Simulation summary

| Crystal | System | Functional | Remark | Formation energy at the most stable site in charge state -1 (hydride only at charge -1) [eV] |
|---|---|---|---|---|
| hydrogen interstitial in low-density a-InGaZnO4 with a density of 5.53 g cm⁻³ | EF at CBM, ½H2 as reference state, 168-atom structure no. 4 | DD-PBE0 | a learned potential made the glass; not checked against measurements | -0.03 |